First-principles data

r2SCAN+rVV10 shifted to the HSE06 gap gives AsK2Te2 (#62) a refractive index n (λ → ∞) of 2.40, a high-frequency dielectric constant ε_∞ of 5.76, a 589 nm refractive index of 2.73, a double refraction at long wavelengths of 0.507, a birefringence at 589 nm of 0.692 and a direct absorption onset at α = 1 μm⁻¹ of 1.78 eV. r2SCAN shifted to the HSE06 gap gives BaGaNaS3 (#62) a refractive index n (λ → ∞) of 2.11, a high-frequency dielectric constant ε_∞ of 4.47, a 589 nm refractive index of 2.19, a double refraction at long wavelengths of 0.054, a birefringence at 589 nm of 0.063 and an Abbe no. of 20. r2SCAN shifted to the HSE06 gap predicts that TlHgGaF6 (P312) has a refractive index n (λ → ∞) of 1.61, a high-frequency dielectric constant ε_∞ of 2.60, a 589 nm refractive index of 1.64, a double refraction at long wavelengths of 0.019, a birefringence at 589 nm of 0.017 and an Abbe no. of 29. r2SCAN+rVV10 shifted to the HSE06 gap predicts that C10H12N4O5 (#2) has a refractive index n (λ → ∞) of 1.70, a high-frequency dielectric constant ε_∞ of 2.91, a 589 nm refractive index of 1.73, a double refraction at long wavelengths of 0.133, a birefringence at 589 nm of 0.142 and an Abbe no. of 39. r2SCAN+U shifted to the HSE06 gap predicts that CaYFe2O6 (Pmn21) has a refractive index n (λ → ∞) of 2.71, a high-frequency dielectric constant ε_∞ of 7.34, a 589 nm refractive index of 2.24, a double refraction at long wavelengths of 0.724, a birefringence at 589 nm of 1.191 and a direct absorption onset at α = 1 μm⁻¹ of 1.43 eV. r2SCAN shifted to the HSE06 gap predicts that B3Si (#74) has a refractive index n (λ → ∞) of 3.10, a high-frequency dielectric constant ε_∞ of 9.63, a 589 nm refractive index of 3.40, a double refraction at long wavelengths of 0.486, a birefringence at 589 nm of 0.701 and a direct absorption onset at α = 1 μm⁻¹ of 2.66 eV. r2SCAN+rVV10 shifted to the HSE06 gap gives Sb2SeTe2 (#160) a refractive index n (λ → ∞) of 5.80, a high-frequency dielectric constant ε_∞ of 33.6, a 589 nm refractive index of 5.91, a double refraction at long wavelengths of 0.501, a birefringence at 589 nm of 1.791 and a direct absorption onset at α = 1 μm⁻¹ of 0.71 eV. r2SCAN shifted to the HSE06 gap gives Ag2BiF8Zn (#10) a refractive index n (λ → ∞) of 2.85, a high-frequency dielectric constant ε_∞ of 8.10, a 589 nm refractive index of 1.64, a double refraction at long wavelengths of 2.512, a birefringence at 589 nm of 0.642 and a direct absorption onset at α = 1 μm⁻¹ of 0.58 eV. r2SCAN shifted to the HSE06 gap gives BeCr2S4 (#227) a refractive index n (λ → ∞) of 2.83, a high-frequency dielectric constant ε_∞ of 7.98, a 589 nm refractive index of 3.14, a direct absorption onset at α = 1 μm⁻¹ of 2.44 eV, a computed absorption edge offset above E_g of 0.27 eV and a direct absorption onset at α = 10 μm⁻¹ of 2.82 eV. r2SCAN shifted to the HSE06 gap predicts that ClCuHgSe (#55) has a refractive index n (λ → ∞) of 2.56, a high-frequency dielectric constant ε_∞ of 6.56, a 589 nm refractive index of 2.99, a double refraction at long wavelengths of 0.374, a birefringence at 589 nm of 0.757 and a direct absorption onset at α = 1 μm⁻¹ of 1.92 eV. r2SCAN+rVV10 shifted to the HSE06 gap predicts that Fr2Se2 (#71) has a refractive index n (λ → ∞) of 1.88, a high-frequency dielectric constant ε_∞ of 3.53, a 589 nm refractive index of 1.97, a double refraction at long wavelengths of 0.205, a birefringence at 589 nm of 0.227 and a direct absorption onset at α = 1 μm⁻¹ of 2.47 eV. r2SCAN+U shifted to the HSE06 gap gives SrMnO2Br (Cmcm) a refractive index n (λ → ∞) of 1.85, a high-frequency dielectric constant ε_∞ of 3.41, a 589 nm refractive index of 1.88, a double refraction at long wavelengths of 0.179, a birefringence at 589 nm of 0.196 and an Abbe no. of 33.